First-principles data

Within PBE, HfZrN2 in P4/mmm, #123 is found to have a N(E) within ~0.2 eV of EF of 0.307 states/eV per atom and a Fermi velocity averaged over the Fermi surface of 10.13 10⁵ m/s.